Calculated properties

| crystal | space group | case | theory | result |
|---|---|---|---|---|
| carborundum | P63mc, no. 186 | In on the Si sublattice at the C-terminated core of the Frank partial dislocation of vacancy character, 4H, 1/4[0001] Burgers vector, ⟨11-20⟩ line, (0001) fault, lowest core configuration found, one defect per 12.3 Å of dislocation line | r2SCAN meta-GGA | shortest interatomic distance to In at the core in charge state -1 2.14 Å; q_Löwdin(In) at the dislocation core, defect charge q = -1 0.64 e; core-centre distance of the minimum-energy site, charge -1 2.6 Å; excess Voronoi volume of its most stable site in the clean dislocation core, for charge state -1 10.4 % |
| zinc monoselenide | F-43m, no. 216 | Zn-site In in the core of the 30° Zn-core Shockley partial, Burgers vector 1/6⟨112⟩, line along ⟨110⟩, glide plane (111), core structure: glide set, unreconstructed, one defect per 16.0 Å of line | r2SCAN meta-GGA | dNN(In), bulk, q = +1 2.59 Å; net charge on the indium atom from Löwdin population analysis, for the bulk defect with total charge +1 0.41 e |
| gallium monophosphide | F-43m, no. 216 | Ga-site In in the core of the 30° Ga-core Shockley partial, Burgers vector 1/6⟨112⟩, line along ⟨110⟩, glide plane (111), core structure: glide set, with its core atoms paired along the line, one defect per 15.4 Å of line | r2SCAN meta-GGA | dNN(In), bulk, q = 0 2.50 Å; net charge on the indium atom from Löwdin population analysis, for the bulk defect with total charge 0 0.32 e; bulk defect relaxation volume (q = 0) 10.0 Å3 |